Simulation summary

Q: What does RPBE//rev-vdW-DF2 give for MoOCl$_{4}$* → MoCl$_{4}$* + O* on Mo-precovered, Si-terminated tetragonal MoSi$_{2}$(112) (19.4 Mo/nm²) (surface cell area 1.24 nm²) (remark: the barrier may be far too high, as the path may not begin at the reactant's lowest pose; the surface itself rearranges; the layer rearranges into a lower form than its reference; only an estimate, as no saddle converged; the clean surface's value is doubtful)?
A: The transition-state energy relative to that on the clean surface, both referenced to the gas phase is -4.66 eV.

Q: What does RPBE//rev-vdW-DF2 give for the surface reaction Ir(acac)3(ads) → Ir(acac)2(ads) + acac(ads) on Ir(111) at an initial O coverage of 5.0 nm⁻² (1.61 nm² cell, acac: acetylacetonate) (remark: the clean surface was searched harder than the layer; DFT didn't follow the whole path; the clean surface's value is doubtful)?
A: The transition-state energy relative to that on the clean surface, both referenced to the gas phase is 0.26 eV.